Computed values

| compound | space group | method | remark | ΔH_mix relative to Sb2AsS2 (C2/m) and Sb2AsTe2 (C2/m) [meV/atom] |
|---|---|---|---|---|
| As2 S1 Sb4 Te3 | Cm | PET-OMat-S (machine-learned potential) | doubtful: it includes the strain energy of another functional's geometry | 8.722 |